Simulation summary

CaEu<sub>2</sub>Cu<sub>2</sub>O<sub>6</sub> in C2/c
functional: r2SCAN+U
magnetisation: 1.19 T
spin polarisation at Fermi level: 100 %

W<sub>7</sub>O<sub>17</sub>(PO<sub>4</sub>)<sub>2</sub> in P2<sub>1</sub>/c
functional: r2SCAN+U
magnetisation: 0.048 T
spin polarisation at Fermi level: 35 %

Gd<sub>4</sub>PtSi<sub>3</sub> in Pm
functional: r2SCAN
magnetisation: 1.92 T
spin polarisation at Fermi level: 19 %

Cs2CuF6 in I4/mmm
functional: r2SCAN
magnetisation: 0.066 T

Pd<sub>2</sub>Pt<sub>3</sub>Cu in P-3m1
functional: r2SCAN
magnetisation: 0.14 T
spin polarisation at Fermi level: -25 %

Ni<sub>2</sub>RhIr<sub>2</sub> in P-3m1
functional: r2SCAN
magnetisation: 0.29 T
spin polarisation at Fermi level: -14 %

LaCe<sub>2</sub>I<sub>6</sub> in P-1
functional: r2SCAN+rVV10
magnetisation: 0.096 T

V<sub>5</sub>Fe<sub>6</sub>Al in Immm
functional: r2SCAN
magnetisation: 0.38 T
spin polarisation at Fermi level: -18 %

Nb<sub>3</sub>SiTe<sub>6</sub> in Pnma
functional: r2SCAN+rVV10
magnetisation: 0.017 T
spin polarisation at Fermi level: -8 %

RbAg<sub>2</sub>TiF<sub>8</sub> in P-1
functional: r2SCAN
magnetisation: 0.059 T

HfCo<sub>4</sub>Zn in F-43m
functional: r2SCAN
magnetisation: 0.86 T
spin polarisation at Fermi level: -65 %

Na<sub>3</sub>YNp<sub>2</sub>S<sub>6</sub> in C2/m
functional: r2SCAN
magnetisation: 0.33 T

NbNi<sub>9</sub>Al<sub>2</sub> in P4/mmm
functional: r2SCAN
magnetisation: 0.064 T
spin polarisation at Fermi level: -75 %

FeNi2Rh3 in Cmmm
functional: r2SCAN
magnetisation: 1.16 T
spin polarisation at Fermi level: -34 %

MoNi<sub>4</sub>Pt<sub>3</sub> in Immm
functional: r2SCAN
magnetisation: 0.35 T
spin polarisation at Fermi level: -44 %

MnNi2Pd6 in C2/m
functional: r2SCAN
magnetisation: 0.71 T
spin polarisation at Fermi level: -54 %

FePt<sub>2</sub> in P6<sub>3</sub>/mmc
functional: r2SCAN
magnetisation: 1.09 T
spin polarisation at Fermi level: -53 %

FeNi<sub>2</sub>Pt in P4/mmm
functional: r2SCAN
magnetisation: 1.26 T
spin polarisation at Fermi level: -55 %

Na<sub>3</sub>TcBr<sub>8</sub> in C222
functional: r2SCAN+rVV10
magnetisation: 0.093 T
spin polarisation at Fermi level: 37 %

Y8RhAu2 in C2/m
functional: r2SCAN
magnetisation: 0.042 T
spin polarisation at Fermi level: 13 %

K<sub>2</sub>CdPuS<sub>4</sub> in P2/m
functional: r2SCAN+rVV10
magnetisation: 0.23 T

Y<sub>2</sub>CoIrB<sub>2</sub>N<sub>2</sub> in P-4m2
functional: r2SCAN
magnetisation: 0.028 T
spin polarisation at Fermi level: -30 %

Tl<sub>3</sub>U<sub>3</sub>TiS<sub>8</sub> in R-3m
functional: r2SCAN+rVV10
magnetisation: 0.26 T
spin polarisation at Fermi level: 100 %

Sr<sub>5</sub>Cr<sub>3</sub>O<sub>12</sub>F in P6<sub>3</sub>
functional: r2SCAN+U
magnetisation: 0.11 T